Calculated properties

## Mg3FeAl9Si5(10-10) surface (space group #189), non-spin-polarized
r²SCAN results
surface energy σ: 1.00 J/m2

## MgAg6Zn6(010) surface (space group #71)
r²SCAN results
surface energy σ: 1.03 J/m2

## NdBi2TiNbO9(001) surface (space group #4)
r²SCAN results
surface energy σ: 0.78 J/m2

## Er6MnBi2(21-30) surface (space group #189)
r²SCAN results
surface energy σ: 0.97 J/m2

## HgZnSn2Sb4 (space group I-4), (121) surface
r2SCAN+rVV10 results
surface energy σ: 0.55 J/m2

## Cu2GeTeS2(010) surface (space group #44)
r2SCAN+rVV10 results
surface energy σ: 0.57 J/m2

## Hf6Pd7Al16(331) surface (space group #225)
r2SCAN+rVV10 results
surface energy σ: 2.05 J/m2

## Sr2SiO4(210) surface (space group #62)
r²SCAN results
surface energy σ: 0.91 J/m2

## ScAuSi(10-13) surface (space group #187)
r2SCAN+rVV10 results
surface energy σ: 1.70 J/m2

## Ge2OsSi21O48 (space group P1), (101) surface
r²SCAN results
surface energy σ: 1.11 J/m2

## Sr3In2UO9(013) surface (space group #14)
r²SCAN results
surface energy σ: 1.15 J/m2

## HoIn(221) surface (space group #221)
r²SCAN results
surface energy σ: 1.06 J/m2

## Au2SnSe3(021) surface (space group #9)
r2SCAN+rVV10 results
remark: may be polar
surface energy σ: 0.38 J/m2

## Ba3Cr2S6 (space group R-3c), (11-23) surface
r²SCAN results
remark: may be polar
surface energy σ: 0.66 J/m2

## Rb2Pb2Te3 (space group I213), (411) surface
r2SCAN+rVV10 results
remark: perhaps lowered by a distortion
surface energy σ: 0.34 J/m2

## SrTi7Al24(112) surface (space group #123)
r²SCAN results
surface energy σ: 1.47 J/m2